DFT results

## TiFeNiAl in F-43m, neutral Fe vacancy defect, 32-atom cell, from the pure elements
PET-OMat-S (machine-learned potential) results
ΔE_f: 0.74 eV